DFT (r2SCAN) gives Si: silicon with 1 B and 2 Sb added, and 2 Si removed, structure b99924 a ΔE vs. initial structure of -0.44 eV.